First-principles data

formula  case  functional  remark  distance between cation planes 7 and 8, counting from the positively polarised side [angstrom]
free-standing (101) slab of polar orthorhombic (Pca21) HfO<sub>2</sub> with 8 cation layers  polar axis along c, 3 O per surface replaced by 2 F each, per 36 Å² cell  r2SCAN+rVV10  not checked against measurements; it may have no barrier to the lower form; only metastable  1.838